According to r2SCAN, OsSi2 [C2/m] has a volumetric mass density of 9.65 g/cm³, a decomposition energy (negative if stable) of 72 meV atom⁻¹ and an energy of cohesion of 6.23 eV atom⁻¹. When OsSi2 (orthorhombic, Cmce) is measured, the density is 9.66 g/cm³ (X-ray density, X-ray diffraction).